DFT results

| crystal | symmetry | system | method | remark | VBM depth below vacuum [eV] |
|---|---|---|---|---|---|
| CaFeGaO4 | Cmcm | (001) surface, ending in half a plane of CaO2 over FeGaO2, CaO2, FeGaO2, CaO2, FeGaO2, CaO2 and FeGaO2, from the bulk band edges | r²SCAN+U | - | 4.58 |
| AgV3O8 | P21/m | (10-1) surface, ending in half a plane of Ag over O, from the bulk band edges | r2SCAN | - | 6.02 |
| (001) InPS$_4$ surface | I-4, No. 82 | half a layer of In termination above 2 S, from the bulk band edges | HSE06 | - | 7.28 |
| (100) Ca(NH$_3$)$_2$(BH$_4$)$_2$ surface | Pbcn, No. 60 | 2 H (out of 3 H) termination above H, HB (out of NH$_2$B), NH (out of NH$_2$B), H, H (out of 3 H) and Ca, from the bulk band edges | HSE06 | - | 7.93 |
| (021) SmBr$_3$ surface | Cmcm, No. 63 | Br termination above Sm, from the bulk band edges | r²SCAN+rVV10 | 4f levels left out | 7.24 |
| (100) C$_3$H$_9$Cl$_3$MnN$_2$O$_2$ surface | Pca2$_1$, No. 29 | H termination above H, from the bulk band edges | HSE06 | - | 6.35 |
| (20-1) Sc$_2$Si$_9$B$_{36}$C surface | Cm, No. 8 | 2 Sc termination above Si, from the bulk band edges | HSE06 | - | 5.25 |
| CoP2O6 | C2/c | (001) surface, ending in 2 O over O and P, from the bulk band edges | HSE06 | - | 9.37 |
| (110) CuAlTeSe surface | Cc, No. 9 | Cu termination above Te and Cu, from the bulk band edges | r2SCAN | - | 4.96 |
| (110) Zn$_4$O$_3$S surface | I-42m, No. 121 | Zn$_2$OS termination above Zn, from the bulk band edges | HSE06 | - | 7.33 |
| Sr2SiS4 | P21/m | (10-1) surface, ending in Sr over S, from the bulk band edges | r2SCAN | - | 4.67 |
| (10-1) AgHgPS$_4$ surface | Pc, No. 7 | half a layer of S termination above 2 S, from the bulk band edges | HSE06 | - | 6.37 |
| luzonite-type In3GaAs4 | P-43m | (210) surface, ending in As over 2 In, from the bulk band edges | HSE06 | - | 4.94 |
| (001) SrGa$_2$As$_2$ surface | P2/m, No. 10 | SrGa termination above As, from the bulk band edges | r2SCAN | - | 3.31 |
| (101) anti-Ruddlesden–Popper Ba$_4$As$_2$O surface | - | Ba termination above As, from the bulk band edges | HSE06 | - | 2.41 |
| (010) SiSeS surface | Ima2, No. 46 | Se termination above S, from the bulk band edges | r²SCAN+rVV10 | - | 6.13 |
| RuIn3 | P42/mnm | (100) surface, ending in 2 In over RuIn2, from the bulk band edges | r2SCAN | - | 4.50 |
| (001) monoclinic InVO$_4$ surface | C2/m, No. 12 | O termination above V, from the bulk band edges | HSE06 | - | 9.25 |
| (101) Cu$_2$GaAlSe$_4$ surface | I-4, No. 82 | Cu termination above Se, Cu, Se and Al, from the bulk band edges | HSE06 | - | 5.71 |
| K2FeP2O7 | P-421m | (101) surface, ending in half a plane of O over K, half a plane of O and PO, from the bulk band edges | HSE06 | - | 5.17 |
| BaGd2O4 | Fd-3m | (111) surface, ending in half a plane of Gd over Ba, from the bulk band edges | r2SCAN | - | 2.03 |
| (010) MgTe$_2$O$_5$ surface | Pbcn, No. 60 | MgO$_3$ termination above 2 Te, from the bulk band edges | r2SCAN | - | 6.09 |
| (102) In$_2$Sn$_3$S$_7$ surface | P2$_1$/m, No. 11 | S termination above S and InSnS$_2$, from the bulk band edges | r2SCAN | - | 5.30 |
| BaAu2SiTe4 | I222 | (010) surface, ending in 2 Te over BaAu2Si, from the bulk band edges | r²SCAN+rVV10 | - | 4.76 |